Task: estimate the vdW-DF2 result for an Al_Nb⁰ center in Al3Cu3NbTa (space group No. 99) (32-atom cell).
Answer: D(E) averaged from about 0.4 eV below to about 0.4 eV above E$_F$ 0.545 states/eV per atom

Q: What does optB86b-vdW give for Mo at the Pt position (Mo$_{\mathrm{Pt}}$) in fluorite-type platinum dialuminide (on 1 of 16 sublattice sites)?
A: The D(E) averaged from about 0.4 eV below to about 0.4 eV above E$_F$ is 0.403 states/eV per atom.

Task: estimate the HSE06 result for a neutral Mn vacancy in CrMnRuSb (space group F-43m) (32-atom cell).
Answer: D(E) averaged from about 0.4 eV below to about 0.4 eV above E$_F$ 0.197 states/eV per atom, spin polarization P close to the Fermi level 54.59 %, net magnetic moment of the simulation cell (spin only) 57.49 Bohr magnetons and largest local magnetic moment (spin contribution) 4.327 Bohr magnetons

Q: What does PBEsol give for a neutral Au-on-Sb antisite defect (Au$_{\mathrm{Sb}}$) in In$_2$Au$_4$SbBi (space group I4/mmm) (supercell size: 32 atoms) (remark: doubtful: it relaxed to a cell whose proportions differ from the given one's by over 8%)?
A: The D(E) averaged from about 0.4 eV below to about 0.4 eV above E$_F$ is 0.414 states/eV per atom.

Task: estimate the PBEsol result for As at the Ge position (As$_{\mathrm{Ge}}$) (site 2 of 2) in IrPd$_3$Ge$_2$Si$_2$ (space group Pm) (dopant: As, 25%).
Answer: D(E) averaged from about 0.4 eV below to about 0.4 eV above E$_F$ 0.280 states/eV per atom

Q: What does HSE06 give for the neutral In self-interstitial (In$_{\mathrm{i}}$) in Ni$_3$In$_7$ (space group Im$\bar{3}$m) (supercell size: 40 atoms)?
A: The D(E) averaged from about 0.4 eV below to about 0.4 eV above E$_F$ is 0.201 states/eV per atom.

Q: What does r2SCAN give for a neutral Nb-on-Ti antisite in TiNb3CN3 (space group Pm-3m) (32-atom cell)?
A: The D(E) averaged from about 0.4 eV below to about 0.4 eV above E$_F$ is 0.444 states/eV per atom.

Q: What does PBEsol give for a neutral missing Mg atom (v$_{\mathrm{Mg}}$) (site 2 of 3) in SrMg$_6$In$_6$ (space group C2/m) (supercell size: 26 atoms)?
A: The D(E) averaged from about 0.4 eV below to about 0.4 eV above E$_F$ is 0.434 states/eV per atom.